Computed values

orthorhombic AgLi3Se2 (No. 72)
functional: HSE06 hybrid DFT
formation energy per atom: -1.07 eV per atom

hexagonal Zn5Tm (No. 191)
functional: r2SCAN, Reuss's bound at 300 K
bulk modulus (Reuss bound) at 300 K calculated with r²SCAN: 88.3 GPa

hexagonal BaO (baria) (No. 194)
functional: HSE06 hybrid DFT
formation energy per atom: -2.54 eV per atom
measured: BaO (Fm-3m): formation enthalpy = -558.2 kJ/mol, or -2.893 eV/atom (298 K)

tetragonal PbYb (No. 123)
functional: phonons alone in PBEsol, at 300 K, with spin-orbit coupling
ρ_ph(300 K) with SOC: 18.00 uOhm cm

NbVO5 (Cc)
functional: r2SCAN meta-GGA
static dielectric constant ε_0: 24.2

CsMnP (P4/nmm)
functional: r2SCAN+rVV10
net spin moment: 0.00 μB/atom

BaAl2Te4 (P4/nbm)
functional: r2SCAN+rVV10
Fröhlich coupling constant for electrons: 0.80
electron Fröhlich polaron binding energy E_pol: 17.8 meV
average LO phonon energy: 22 meV
total (electronic + ionic) dielectric constant used for polaron modeling: 9.3

orthorhombic SnBiAgS3 (No. 31)
functional: r2SCAN meta-GGA
net spin moment: 0.00 μB/atom

cubic BaKSb2O6 (No. 225)
functional: r2SCAN meta-GGA
density: 6.17 g/cm³
E_compound − E_competing phases: 59 meV atom⁻¹
atomisation energy per atom: 4.47 eV per atom
density of states at the Fermi energy: 0.07 per eV per atom

hexagonal Al3CoSc3Ge2 (No. 189)
functional: r2SCAN meta-GGA
density: 4.62 g/cm³
E_compound − E_competing phases: -44 meV atom⁻¹
atomisation energy per atom: 4.69 eV per atom
density of states at the Fermi energy: 0.29 per eV per atom

tetragonal GaCuCl4 (No. 112)
functional: r2SCAN+rVV10
calculated Kane energy at the minimum direct band gap: 0.83 eV

triclinic AlMg2LiNa4F12 (No. 2)
functional: r2SCAN meta-GGA
cell volume per atom: 10.8 Å³/atom